Within DFT (r2SCAN), La₂Ni₃AgGe₄ (P-4m2, #115) is found to have a CIELAB lightness L* of 73, a redness (a*) of -2, a CIELAB b* of 4 and a chroma C* of 5.

Within DFT (r2SCAN), Pt₂NiSi (Fmmm, #69) is found to have a CIELAB lightness L* of 80, a redness (a*) of 1, a CIELAB b* of 3 and a chroma C* of 3.

Within DFT (r2SCAN), Sc₆Sn₂Ge (P-62m, #189) is found to have a CIELAB lightness L* of 74, a redness (a*) of 0.00, a CIELAB b* of 1 and a chroma C* of 1.

Within DFT (r2SCAN), TaPt₉Al₂ (P4/mmm, #123) is found to have a CIELAB lightness L* of 82, a redness (a*) of -2, a CIELAB b* of -1 and a chroma C* of 2.

ScZr₅ (Amm2, #38) was studied in DFT (r2SCAN), where its CIELAB lightness L* equals 83, its redness (a*) equals -1, its CIELAB b* equals 1 and its chroma C* equals 1.

ZrRu₅Ga₄ (P4/mmm, #123) was studied in DFT (r2SCAN), where its CIELAB lightness L* equals 72, its redness (a*) equals -2, its CIELAB b* equals -1 and its chroma C* equals 2.

Y₄NiSn₈ (Pmm2, #25) was studied in DFT (r2SCAN), where its CIELAB lightness L* equals 78, its redness (a*) equals 1, its CIELAB b* equals 2 and its chroma C* equals 2.

LaFe₄B (P6/mmm, #191) was studied in DFT (r2SCAN), where its CIELAB lightness L* equals 79, its redness (a*) equals -1, its CIELAB b* equals 2 and its chroma C* equals 2.

Within DFT (r2SCAN), Ca₂Ni₂Ge₃ (Cmcm, #63) is found to have a CIELAB lightness L* of 70, a redness (a*) of 2, a CIELAB b* of 0.00 and a chroma C* of 2.

Within DFT (r2SCAN), CaAg₂Zn₂ (I4/mmm, #139) is found to have a CIELAB lightness L* of 93, a redness (a*) of 0.00, a CIELAB b* of 2 and a chroma C* of 2.

CaLa₃O₄Se₃ (Amm2, #38) was studied in DFT (r2SCAN), where its CIELAB lightness L* equals 67, its redness (a*) equals -2, its CIELAB b* equals 13 and its chroma C* equals 14.

Within DFT (r2SCAN), BaMg₂InGe (I4mm, #107) is found to have a CIELAB lightness L* of 76, a redness (a*) of 3, a CIELAB b* of 2 and a chroma C* of 4.